amorphous In-Ga-Zn oxide (In:Ga:Zn = 2:1:2), Zn atom (with a share of the trapped electrons; neighbours O at 1.95, 2.01 and 2.07 Å; nearest metal Ga at 2.41 Å; 1.89 Å from the defect) at an O vacancy holding one H (charge -1; as H on metal; the missing O was bonded to 1 In, 1 Ga and 1 Zn; nearest metals Ga at 1.8 Å, Zn at 1.9 Å, Zn at 2.5 Å, In at 2.7 Å and Ga at 3.6 Å) / HSE06 ΔSCF on r2SCAN geometries (remark: not checked against measurements; a learned potential made the glass; it may ionize in a larger cell; metals trap two of the electrons, and in HSE06 such forms are almost never as stable as charge +1; without the cell's charged background, about 0.2 eV higher per unit of positive charge) / Zn 2p XPS binding energy shift vs. the mean over Zn atoms in the defect-free film -0.45 eV
hafnium(IV) carbide (Fm-3m, cubic), sheared along [110] on (001), cell otherwise free to relax / RPBE / shear force per unit deformed area at 21% shear strain 27.7 GPa / shear force per unit deformed area at 24.5% shear strain 28.9 GPa / shear force per unit deformed area at 28% shear strain 28.7 GPa / shear force per unit deformed area at 31.5% shear strain 27.5 GPa
aluminium nitride, B–Y defect pair (B<sub>Al</sub>–Y<sub>Al</sub>), energetically preferred configuration in each charge state / HSE06 (remark: not checked against measurements) / P<sub>min</sub> (q = -1, E<sub>F</sub> at VBM), lowest principal value of the elastic dipole tensor P<sub>ij</sub> (P > 0 for expansion) -3.3 eV / middle of the three eigenvalues of the elastic dipole P, charge state q = -1, Fermi level pinned at the VBM, P > 0 for expansion 10.6 eV / P<sub>1</sub> in the -1 charge state for E<sub>F</sub> = E<sub>v</sub> (elastic dipole principal values ordered P<sub>1</sub> ≥ P<sub>2</sub> ≥ P<sub>3</sub>, positive for dilatation of the crystal) 29.4 eV
amorphous Al2O3 on amorphous InGa3Zn2O8, added O atom (bonded to 3 Al at 1.80 to 1.91 Å; 2.8 Å into the amorphous Al2O3 from the interface) at interstitial O (charge -2; 2.8 Å into the amorphous Al2O3 from the interface) in a stack / PBEsol ΔSCF on HSE06 geometries (remark: atoms' shifts narrowly missed their lab check; one small model of the interface; includes a wider rearrangement of the stack) / ΔE<sub>B</sub>(O 1s) referenced to the average line position inside the a-Al<sub>2</sub>O<sub>3</sub> layer without the defect -2.30 eV / ΔE<sub>init</sub>(O 1s) relative to the mean binding energy inside defect-free a-Al<sub>2</sub>O<sub>3</sub> -2.11 eV / core-hole screening part of the oxygen 1s XPS peak shift from the mean position inside the defect-free amorphous Al<sub>2</sub>O<sub>3</sub> layer -0.19 eV
gaseous BCl(NH2)2, name: diaminochloroborane / binary-encounter-Bethe (BEB) theory on G0W0 levels//ωB97X-D3(BJ) (remark: not checked against measurements) / total cross section for ionization by electron impact at 10 eV 0.00152 Å² / total cross section for ionization by electron impact at 12 eV 0.388 Å² / total cross section for ionization by electron impact at 15 eV 1.61 Å² / total cross section for ionization by electron impact at 20 eV 3.90 Å² / total cross section for ionization by electron impact at 30 eV 7.30 Å² / total cross section for ionization by electron impact at 50 eV 10.2 Å²
TiAlN<sub>2</sub> (I4<sub>1</sub>/amd, tetragonal), S<sub>i</sub> migration, S replacing N at rest, the N atom expelled, fastest in-plane direction of (001), 1 bar H<sub>2</sub>S + 1 bar H<sub>2</sub>, ideal dilute solution, no compound phase / PBEsol + harmonic transition-state theory on rescaled r2SCAN geometries and vibrations (remark: not checked against measurements; the small cell strains the interstitial, raising its energy; the small cell strains the saddle, raising its energy; one saddle of the network is mostly a move of host atoms, with an assumed prefactor; a lower path may have been missed) / common logarithm of the permeability coefficient in atoms per metre per second at 100 °C -108.4 / common logarithm of the permeability coefficient in atoms per metre per second at 400 °C -51.4 / common logarithm of the permeability coefficient in atoms per metre per second at 800 °C -24.8
indium gallium zinc oxide (P2/m, monoclinic), Li–Sn defect pair (Li<sub>Zn</sub>–Sn<sub>Ga</sub>), ordered-cation model, N↑ − N↓ equivalent to 1 μB at q = +1 and 0 μB at q = 0 / DD-r2SCAN / transition level ε(+1/0) measured from the VBM 0.86 eV / transition level ε(+1/0) measured down from the CBM 3.23 eV
α-cristobalite SiO<sub>2</sub>(101) slab bearing 4.9 single silanols (≡Si-OH) per square nanometer of surface, band of the antisymmetric C-H stretch of CH3 bonded to C (one mode per cell) at the reacting site after the step Hf-O-H* + ZnEt2 → Hf-O-ZnEt* + C2H6 (earlier: HfCl4 binds at O-H and loses Cl as HCl, then H2O replaces the grafted group's Cl with OH, releasing HCl (three times)), 1.6 nm² supercell / r2SCAN+rVV10 (remark: the product may have lower forms) / average bond length for the stretching mode 1.094 Å / longitudinal Cartesian force constant between the bonded atoms 29.7 eV/Å²
the reaction Ir(acac)3* + O* → Ir(CH3C(O)CHC(CH2)O)(acac)2* + OH* on Ir(100), acac: acetylacetonate / harmonic transition-state theory on optB88-vdW//rev-vdW-DF2 (remark: the same calculation in rev-vdW-DF2 missed its lab check on barriers; the barrier may be too low, as DFT didn't follow the whole path) / log10(k<sub>f</sub>/s⁻¹) at 200 °C, per site at unit coverages 4.7 / log10(k<sub>f</sub>/s⁻¹) at 300 °C, per site at unit coverages 5.9 / log10(k<sub>f</sub>/s⁻¹) at 400 °C, per site at unit coverages 6.9 / base-10 logarithm of the per-site reverse rate constant in s⁻¹ at 300 °C and unit coverages -6.3
dizinc stannate (P4<sub>1</sub>22, tetragonal), Ru at the Sn position / HSE06 / r<sub>min</sub>(Ru–O), charge state q = +1 1.89 Å / displacement of Ru from the lattice site in charge state +1 0.00 Å / r<sub>min</sub>(Ru–O), charge state q = 0 1.96 Å / displacement of Ru from the lattice site in charge state 0 0.03 Å / r<sub>min</sub>(Ru–O), charge state q = -1 2.02 Å / displacement of Ru from the lattice site in charge state -1 0.05 Å
dimerized Ge(100) (2×1) fully covered by OH/H pairs, one per dimer, with the OH groups in line along one side of the row, surface O atom (bonded to Ge, and to Al of the adsorbate; level with the adsorbate-free surface's top heavy atom) beside the adsorbed product of the step O-H* + AlMe3 → O-AlMe2* + CH4, coverage = 0.78/nm2 / HSE06 ΔSCF on r2SCAN+rVV10 geometries (remark: its lab check passed, but had no case like this; the product may have lower forms) / O 1s core-level binding energy (CLBE, from the surface's pre-adsorption vacuum level, aligned to one measured peak) 534.24 eV
fivefold site of GaF<sub>3</sub>(01-12), ligand transfer F* + Hhfac → hfac* + HF, which hands hfac to a top Ga atom (originally bonded to 5 F), surface unit cell of 2.01 nm² / r2SCAN+rVV10 (remark: this method missed its lab check on barriers; a lower path may exist) / forward activation barrier starting from the adsorbed reactant 1.65 eV / transition-state energy relative to the separated reactants -0.08 eV / reverse barrier height referenced to the adsorbed products 1.17 eV
Si(001)-2×1 surface without adsorbates, band of the twist of GeH2 bonded to two Ge (one mode per cell) at the reacting site after the step Ge2H6(g) → Ge2H5* + H* (at the two atoms of one dimer (bare Ge and bare Ge)), 2.4 nm² supercell / rev-vdW-DF2 (remark: not checked against measurements; the product may have lower forms) / per-cell infrared absorption intensity for light polarized normal to the surface 0.6 km/mol
wurtzite ZnO(10-10) hydroxylated to 3.0 terminal and 3.0 bridging OH plus 3.0 adsorbed H<sub>2</sub>O per nm², O atom (in C2H3O2; bonded to C, and to Zn of the surface) of reacted acetic acid (split into C2H3O2 (on Zn) and H (on O)), coverage = 0.75/nm2 / r2SCAN on r2SCAN+rVV10 geometries (remark: other products may be lower) / ground-state partial charge on O from Bader analysis -1.26 e / QTAIM charge of O in the presence of the core hole, including the hole's charge -0.75 e / ΔN<sub>Bader</sub> of the adsorbate (core-hole state minus ground state, overestimates charge transfer) 0.19
RhAl (Pm-3m), Pt migration by the vacancy mechanism, on Al's site, paired with a vacancy of Al / r2SCAN (remark: not checked against measurements) / binding energy of the solute–vacancy pair (positive values mean binding) -0.14 eV
β-Si3N4(10-10) with 4.5 NH2 and 4.5 NH per nm², band of the bend of NH bonded to Hf and Si (one mode per cell) at the reacting site after the step N-H* + Hf(NMe2)4 → N-Hf(NMe2)3* + HNMe2, 1.3 nm² cell / r2SCAN+rVV10 (remark: the product may have lower forms) / contrib. of named motion to band 50 %